Calculations on Ta on Ir's site at the 1/2⟨110⟩ 60° dislocation in Ir (Fm-3m) (Burgers vector 1/2⟨110⟩, line along ⟨110⟩, glide plane (111), one defect per 8.1 Å of line) with DFT (PBEsol) yield a shortest interatomic distance to Ta in the bulk crystal of 2.68 angstrom and a Löwdin charge of Ta in the bulk of 0.09 e.